Within LAK on r2SCAN geometries, GaP (F-43m) with Te on 6.25% of the P sites (1.5×10²¹ cm⁻³) (periodic array of neutral dopants, at the undoped r2SCAN lattice, no spin-orbit coupling) (remark: not checked against measurements) is found to have a conduction band edge shift ΔE_c on doping (lowest split level) of -0.145 eV, a lowest-sublevel spectral weight of the split conduction band minimum (CBM) of 84 %, a ΔE of the second-lowest split CBM level (doped minus undoped) of 0.212 eV and a spectral weight of the second-lowest level of the split conduction band edge of 12 %.
zinc-blende SiC (3C, F-43m) with 3.12% Pb substitution on the C sublattice (1.5×10²¹ dopants/cm³) (neutral dopants in a periodic supercell, undoped r2SCAN lattice parameters, without SOC) was studied in HSE06 on r2SCAN geometries (remark: not checked against measurements; the conduction band edge is ill-defined), where its conduction band edge shift ΔE_c on doping (lowest split level) equals -0.422 eV, its lowest-sublevel spectral weight of the split conduction band minimum (CBM) equals 31 %, its ΔE of the second-lowest split CBM level (doped minus undoped) equals 0.143 eV and its spectral weight of the second-lowest level of the split conduction band edge equals 64 %.
cubic In2O3 (space group Ia-3) in which As replaces 3.12% of the In atoms (9.5×10²⁰ cm⁻³) (periodically repeated neutral dopants, site with 6 O neighbors and point symmetry 1, r2SCAN lattice constants of the pristine host, no SOC) was studied in HSE06 on r2SCAN geometries (remark: not checked against measurements; another form is close in energy, and other methods may prefer it; the conduction band edge is ill-defined), where its conduction band edge shift ΔE_c on doping (lowest split level) equals -1.283 eV, its lowest-sublevel spectral weight of the split conduction band minimum (CBM) equals 26 %, its ΔE of the second-lowest split CBM level (doped minus undoped) equals 0.354 eV and its spectral weight of the second-lowest level of the split conduction band edge equals 71 %.
Within r2SCAN, 4H-SiC (space group P6₃mc) with 0.781% of the C atoms replaced by Sb (3.8×10²⁰ cm⁻³) (dopants: neutral and periodic, site: hexagonal, neighbors: 4 Si, lattice: undoped r2SCAN, site symmetry: 3m, SOC: off) (remark: not checked against measurements; another form is close in energy, and other methods may prefer it) is found to have a conduction band edge shift ΔE_c on doping (lowest split level) of -0.245 eV, a lowest-sublevel spectral weight of the split conduction band minimum (CBM) of 22 %, a ΔE of the second-lowest split CBM level (doped minus undoped) of -0.001 eV and a spectral weight of the second-lowest level of the split conduction band edge of 73 %.
Within LAK on r2SCAN geometries, heavily doped InSb (F-43m) with 3.12% substitution of Sb by Se ([Se] = 4.5×10²⁰ cm⁻³) (without spin-orbit coupling, r2SCAN+rVV10 cell size and shape kept as before doping, periodically spaced neutral dopants) (remark: not checked against measurements) is found to have a conduction band edge shift ΔE_c on doping (lowest split level) of -0.180 eV, a lowest-sublevel spectral weight of the split conduction band minimum (CBM) of 87 %, a ΔE of the second-lowest split CBM level (doped minus undoped) of 0.426 eV and a spectral weight of the second-lowest level of the split conduction band edge of 9 %.